DFT results

The point defect Sr(Y) (site 2 of 2) in orthorhombic YPS (Pnma, orthorhombic) (on 1 of 16 sublattice sites) was studied in r²SCAN, where its lattice constant a equals 5.416 Å, its lattice constant b equals 5.360 Å, its lattice constant c equals 16.85 Å, its mean distance from the doped site to its 9 nearest neighbours equals 3.053 Å and its change in volume per atom equals 1.814 %. A (010) slab of AlZn2Au2 (thickness t ≈ 14 Å (ordered-cell indices)) was studied in PBEsol, where its lattice constant a equals 4.376 Å, its lattice constant b equals 5.280 Å, its mean distance to the nearest neighbour equals 2.596 Å and its height between the outermost atoms equals 12.59 Å. Within r²SCAN, monoclinic RuHf2Si2 (C2/m, monoclinic) is found to have a lattice constant a of 9.918 Å, a lattice constant b of 3.994 Å and a lattice constant c of 9.424 Å. The point defect Mo(Ti) (site 2 of 2) in rhombohedral Ti3La4O12 (R-3, rhombohedral) (on 1 of 6 sublattice sites) was studied in r²SCAN, where its lattice constant a equals 5.587 Å, its lattice constant c equals 26.17 Å, its mean distance from the doped site to its 6 nearest neighbours equals 2.012 Å and its change in volume per atom equals 0.722 %.